Task: estimate the r²SCAN result for Ta2VCo2Ru [C2/m].
Answer: mean Ru-site bond distance (CN = 12) 2.651 angstrom